trigonal ZrTe2 (zirconium(IV) telluride) (P-3m1, trigonal), at 4 GPa; PBE+D3(BJ); volume 26 Å³ per atom
tetragonal Ba2ScNbO6 (P4/mmm, tetragonal), P4/mmm order with 67% unlike pairs; CHGNet 0.3.0 (machine-learned potential); volume 15 Å³ per atom
WC-type vanadium(III) nitride (P-6m2, hexagonal); DFT (LDA) (remark: doubtful); density of states within about 0.2 eV of the Fermi level 0.160 states/eV per atom
MnP-type NiSi (Pnma); PBEsol+SOC; density of states within about 0.4 eV of the Fermi level 0.291 states/eV per atom
Ni3PdInBi (P3m1); LAK; calculated band gap 0.0 eV
LiAlCl4 (lithium aluminium chloride), two-dimensional crystal; DFT (PBE) (remark: without LO-TO splitting); top optical phonon 473 cm⁻¹
rhombohedral MgZnSi2O6 (R3, rhombohedral); hybrid DFT (HSE06); calculated smallest direct gap 6.796 eV
hexagonal YNi3GaBi (P-6m2, hexagonal); DFT (PBEsol); volume 17 Å³ per atom